Q: What does r2SCAN+rVV10 give for Pu2LiK3Se6 [C2/m, monoclinic]?
A: The electron mass (along a) is 4.4 m_e and the electron mass (along b) is 4.9 m_e.

Task: estimate the r2SCAN result for NbZrGe2Sb2 [P4mm, tetragonal].
Answer: states at the Fermi level per eV per atom of its element (Zr 4d) 0.52, states at the Fermi level per eV per atom of its element (Nb 4d) 0.57, states at the Fermi level per eV per atom of its element (Ge 4s) 0.012, states at the Fermi level per eV per atom of its element (Ge 4p) 0.10, states at the Fermi level per eV per atom of its element (Sb 5s) 0.010 and states at the Fermi level per eV per atom of its element (Sb 5p) 0.13

Task: estimate the r2SCAN result for GaCo2Sc3 [P4/mmm, tetragonal] (remark: metallic, and in good metals electrons carry most of the heat).
Answer: bulk over shear modulus 1.45, longitudinal sound speed 5.84 km/s, transverse sound speed 3.50 km/s, mean sound speed 3.87 km/s, Debye temperature 451 K and minimum lattice thermal conductivity 1.1 W/(m K)

Task: estimate the r2SCAN result for AlIr4Ca2Si3 [P-4m2, tetragonal].
Answer: states at the Fermi level per eV per atom of its element (Ca 3d) 0.28, states at the Fermi level per eV per atom of its element (Ir 5d) 0.31, states at the Fermi level per eV per atom of its element (Al 3p) 0.32 and states at the Fermi level per eV per atom of its element (Si 3p) 0.28

Task: estimate the r2SCAN result for CsCl-type SmCd [Pm-3m].
Answer: unscreened plasma energy of free electrons 3.91 eV, lowest plasmon 8.84 eV, plasmonic quality −ε1/ε2 at 633 nm 0.05, sunlight absorbed by an opaque piece 46 %, daylight through a 10 nm film 29 % and mean interband ε2 from 800 to 2500 nm 24

Task: estimate the r2SCAN result for Mg7Sm4Ge6 [C2/m, monoclinic].
Answer: states at the Fermi level 0.41 per eV per atom

Q: What does r2SCAN give for BiLaSrRaO6 [P-1, triclinic]?
A: The nearest neighbours (Bi–O) is 2.10 Å, the nearest neighbours (La–O) is 2.35 Å, the nearest neighbours (Sr–O) is 2.58 Å and the nearest neighbours (Ra–O) is 2.77 Å.

Task: estimate the r2SCAN result for La2Au4InSn3 [P-4m2].
Answer: formation energy -0.7 eV/atom

Task: estimate the r2SCAN result for MoW14Nb [Cmmm, orthorhombic].
Answer: reflectance (450 nm) 52 %, reflectance (550 nm) 56 %, reflectance (633 nm) 57 % and reflectance (650 nm) 57 %

Q: What does r2SCAN give for Ru3WV2 [P4/mmm, tetragonal]?
A: The field gradient Vzz (V) is 1.68 ×10²¹ V/m², the field gradient's asymmetry (V) is 0.00, the quadrupole coupling size (V) is 2.12 MHz, the highest NQR line (V) is 0.454 MHz, the field gradient Vzz (W) is 0.79 ×10²¹ V/m² and the field gradient's asymmetry (W) is 0.00.

Q: What does r2SCAN give for Pd5HfSc4 [P4/mmm, tetragonal]?
A: The volume is 18 Å³/atom.

Q: What does r2SCAN give for RhRuY2 [P4/mmm, tetragonal]?
A: The plasma frequency is 5.63 eV, the rms Fermi velocity is 7.15 ×10⁵ m/s, the resistivity times mean free path is 12.0 ×10⁻¹⁶ Ω m², the lowest plasma frequency is 5.61 eV, the highest plasma frequency is 5.66 eV and the resistivity times mean free path along best axis is 11.6 ×10⁻¹⁶ Ω m².